Task: estimate the PET-OMat-S (machine-learned potential) result for a neutral Si-on-C antisite (next to 3 Ge and 1 Si) in Ge3Si3C2 (P3m1) (32-atom cell, from the pure elements).
Answer: energy of formation 0.07 eV

Task: estimate the DFT (r2SCAN) result for a neutral N vacancy defect (site 3 of 5) in rhombohedral In₃GaAlN₅ (R3m, rhombohedral) (30-atom cell, from the pure elements) (remark: doubtful: it includes the strain energy of another functional's geometry).
Answer: energy of formation 4.25 eV

Task: estimate the SCAN result for neutral interstitial O in tetragonal CGeSi₁₄ (P4̄m2, tetragonal) (32-atom cell, from the pure elements) (remark: doubtful: it includes the strain energy of another functional's geometry).
Answer: energy of formation -3.14 eV

Q: What does PBE+D3(BJ) give for a neutral Li vacancy defect (next to 5 Li and 3 Sn) in rhombohedral Li₅Sn₂ (R3̄m, rhombohedral) (28-atom cell, Sn-rich) (remark: doubtful: it includes the strain energy of another functional's geometry)?
A: The energy of formation is 0.51 eV.

Q: What does MACE-MPA-0 (machine-learned potential) give for a neutral Na vacancy defect in rhombohedral NaTlO₂ (R3̄m, rhombohedral) (28-atom cell, from the pure elements)?
A: The energy of formation is 3.04 eV.

Task: estimate the SevenNet-l3i5 (machine-learned potential) result for a neutral Al vacancy defect (next to 4 As) in tetragonal Al₃As₂Sb (I4̄m2, tetragonal) (54-atom cell, from the pure elements).
Answer: energy of formation 1.83 eV

Task: estimate the PET-OMat-S+D3(BJ) (machine-learned potential) result for a neutral Li vacancy defect (4-fold site) in cubic Li₄ZnCd₃As₄ (P4̄3m, cubic) (24-atom cell, from the pure elements).
Answer: energy of formation 1.79 eV

Q: What does DFT-PBEsol give for a neutral Ni-on-Mn antisite (next to 8 Ni and 4 Pt) in Mn2Pt3Ni3 (P4mm) (32-atom cell, from the pure elements)?
A: The energy of formation is 0.87 eV.

Task: estimate the PET-OMat-S (machine-learned potential) result for a neutral Nb vacancy defect (site 2 of 4) in orthorhombic HfTaNb₄N₆ (Amm2, orthorhombic) (24-atom cell, from the pure elements).
Answer: energy of formation 1.22 eV

Q: What does MACE-MPA-0 (machine-learned potential) give for a neutral Ti vacancy defect in tetragonal titanium mononitride (TiN) (I4/mmm, tetragonal) (under -4.5% of biaxial strain in the (001) plane, 32-atom cell, N-rich)?
A: The energy of formation is -0.43 eV.

Q: What does DFT-PBEsol give for a neutral N vacancy defect in tetragonal ScInN₂ (I4₁/amd, tetragonal) (32-atom cell, from the pure elements)?
A: The energy of formation is 2.29 eV.

Task: estimate the revPBE result for a neutral Ge vacancy (site 1 of 7) in Ge7Si3 (R3m) (40-atom cell, Ge-rich) (remark: doubtful: it includes the strain energy of another functional's geometry).
Answer: energy of formation 2.12 eV

Q: What does DFT-PBE give for a neutral Sr-on-Ti antisite in BaSrTi2O6 (Pm) (30-atom cell, from the pure elements) (remark: doubtful: it includes the strain energy of another functional's geometry)?
A: The energy of formation is 8.15 eV.

Q: What does PBE+D3 give for a neutral N vacancy defect in orthorhombic Li₂PNO₂ (Cmc2₁, orthorhombic) (48-atom cell, from the pure elements) (remark: doubtful: it includes the strain energy of another functional's geometry)?
A: The energy of formation is 4.12 eV.

Task: estimate the DFT-PBE result for a neutral Hf antisite on the Si site (site 2 of 2) in tetragonal HfZrSi₂O₈ (I4̄m2, tetragonal) (36-atom cell, from the pure elements) (remark: doubtful).
Answer: energy of formation 1.16 eV

Q: What does MACE-MPA-0 (machine-learned potential) give for a neutral In antisite on the Sc site in rhombohedral ScInAl₂O₆ (R3, rhombohedral) (40-atom cell, from the pure elements)?
A: The energy of formation is 4.93 eV.